DFT results

ordered Sc0.25In0.25Al0.5N (space group C2/m, No. 12) / HSE (remark: without LO-TO splitting) / ω_max(Γ): 688 cm-1